Simulation summary

r2SCAN+rVV10 run on Ru(0001) fully covered with fcc-site H, surface Ru atom (bonded to 3 H and 9 Ru, and to Si of the adsorbate; 0.2 Å above the adsorbate-free surface's top heavy atom) beside intact adsorbed SiH2, adsorbate coverage of 0.99 per nm² (remark: a bond of the surface opens) finished: smallest bond length d(Ru–H) = 1.72 angstrom, Ru-H bond length (max) = 1.85 angstrom, shortest Ru–Ru bond = 2.69 angstrom, maximum bond distance r_max(Ru–Ru) = 2.75 angstrom, distance from surface Ru to the bonded Si atom of the adsorbate = 2.52 angstrom